First-principles data

formula, method, energy from the start [eV]
"Si: silicon with 3 O added, structure 657cde", PBEsol, -0.41